Formula & Case & Method & Remark & Average bond length for the stretching mode [Å] \\
\hline
OH-terminated α-cristobalite SiO$_2$(101) with 4.9 single Si-OH groups per nm² & band of the antisymmetric Si-C stretch of CH3 bonded to Si (mixed with the rock of CH3 bonded to Si; skeletal bend at Si bonded to two C, N and O; one mode per cell) at the reacting site after the step O-H* + SiMe3(NC4H8) → O-SiMe2(NC4H8)* + CH4, slab model with a cell area of 1.6 nm² & GGA-PBEsol & the product may have lower forms & 1.857 \\